DFT results

amorphous SiO2 surface with 4.1 OH groups per nm², band of the bend of OH bonded to Si (the highest in wavenumber of 3 such; one mode per cell) at the reacting site before the step O-H* + (O)2Hf(C5H5)(NMe2)* → (O)3Hf(C5H5)* + HNMe2 (earlier: HfCp(NMe2)3 binds at O-H and loses NMe2 as HNMe2, then the grafted group loses NMe2 as HNMe2 to another O-H), computational cell 1.5 nm² in area by rev-vdW-DF2 (remark: not checked against measurements; one small patch, and a learned potential made the glass) => infrared intensity per cell for polarization perpendicular to the surface 18 km/mol
hydroxylated monoclinic HfO2(001), with 7.6 bridging OH per nm², N atom (bonded to 2 H and N, and to Hf of the surface) of intact adsorbed N2H4, coverage 0.95 per nm² by r2SCAN on r2SCAN+rVV10 geometries => ground-state QTAIM charge of N -0.84 e, Q_Bader of N (final state, incl. core-hole charge) -0.95 e, gain in QTAIM electron population of the adsorbate due to the core hole (exaggerates the charge transfer) 0.22
wurtzite AlN(0001) capacitor with Ru(0001) electrodes under short-circuit boundary conditions, 8 cation planes thick, hcp Ru strained to fit the film, abrupt single-domain model, with 1/3 N removed for each outermost cation at its top interface, polarized toward the top interface, planes counted from the interface that the polarization points away from by r2SCAN+rVV10 (remark: not checked against measurements) => layer-projected DOS at the Fermi energy, cation layer 1 0.0080 per eV per cation, layer-projected DOS at the Fermi energy, cation layer 2 0.00069 per eV per cation, layer-projected DOS at the Fermi energy, cation layer 3 7.2e-05 per eV per cation, layer-projected DOS at the Fermi energy, cation layer 4 1.6e-05 per eV per cation, layer-projected DOS at the Fermi energy, cation layer 5 6.3e-05 per eV per cation, layer-projected DOS at the Fermi energy, cation layer 6 0.00033 per eV per cation
a-GaZnO (Ga:Zn = 5:1), O atom (bonded to 3 Ga at 1.85 to 1.91 Å) (the lower in coupling of 2 such), pristine structure from quench run 6 by r2SCAN with semicore states (remark: such values missed their lab check; a learned potential made the glass) => oxygen-17 quadrupolar coupling C_Q 5.75 MHz
clean GaN(10-10) surface, ordered monolayer of the phosphonic acid C11H25O4P (R-PO(OH)2 → RPO3H* + H*, R = 11-hydroxyundecyl, H* on a surface anion) by optB88-vdW on rev-vdW-DF2 geometries (remark: this kind of calculation missed its lab check; at one density or more, protons moved, so the layer isn't quite the equation's product) => coverage Γ of lowest E per molecule (tested at 2.43, 3.04 and 4.06) 3.04 molecules/nm²
F on O's site in amorphous In-Ga oxide (In:Ga = 1:1), mean over sites, Fermi level at the conduction band minimum, against ½F2 and ½O2 by DD-PBE0 (remark: a learned potential made the glass; not checked against measurements; some sites trap no further electrons) => formation energy of the defect in the +1 charge state -0.37 eV
amorphous Si3N4 with 4.3 NH2/nm² and 4.3 NH/nm², band of the wag of NH2 bonded to Si (one mode per cell) at the reacting site before the step N-H* + HfCl4 → N-HfCl3* + HCl, computational cell 1.2 nm² in area by PBEsol (remark: not checked against measurements; one small patch, and a learned potential made the glass; rough, from few k-points) => IIR per cell (in-plane, x + y) 170 km/mol
ZB gallium(III) arsenide, Ir-for-Ga substitution (IrGa), charge 0, spin 1, about Cs symmetry, nucleus: Ga with 4 As at 2.45 Å, 4.05 Å from the atom with the most spin, mean of 2 alike by r2SCAN on HSE06 geometries (remark: the ground state is unsure) => net spin within the atom's Voronoi cell 0.030 electrons
loss of one H atom from adsorbed NH3 to the Mo(321) surface, leaving NH2* and H*, at a chlorine precoverage of 7.2 atoms per nm², slab area 1.11 × 10⁻¹⁴ cm² per cell by harmonic transition-state theory on RPBE//rev-vdW-DF2 (remark: any barrier to entering the layer is left out) => common logarithm of the reaction probability per surface collision from the gas phase at 300 °C, layer blocking not included -7.7
Zn/Mo co-doped zinc-blende GaN (37.5% Zn and 12.5% Mo, as fractions of cation sites), fully relaxed, single Ga24Zn18Mo6N48 SQS by r2SCAN (remark: the same calculation in HSE06 missed its lab check) => computed electronic band gap (counting any defect levels) 0.52 eV
amorphous In-Ga-Zn oxide (In:Ga:Zn = 2:1:2), O atom (bonded to 1 In, 1 Ga and 1 Zn; 3.14 Å from the defect) at interstitial H (charge -1; as H on metal; nearest metals In at 1.8 Å, In at 2.2 Å, Ga at 2.7 Å, Zn at 2.8 Å and Ga at 2.9 Å) by HSE06 on r2SCAN geometries (remark: such values missed their lab check; a learned potential made the glass; usually not the lowest form at this charge) => oxygen-17 quadrupolar coupling C_Q 4.38 MHz
a-In–Ga–Zn–O with cation ratio In:Ga:Zn = 2:3:1, Zn atom (bonded to 4 O at 1.87 to 2.11 Å), pristine structure from quench run 4 by r2SCAN with semicore states (remark: such values missed their lab check; a learned potential made the glass) => ⁶⁷Zn quadrupolar coupling constant C_Q 28.8 MHz